{"compound": "Ba2Mg4Pb3Sb", "space_group": "P-4m2", "method": "PW91", "remark": "doubtful: it includes the strain energy of another functional's geometry", "energy of mixing from BaMg2Pb2 and BaMg2Sb2 in the P4/nmm structure [meV/atom]": 3.913}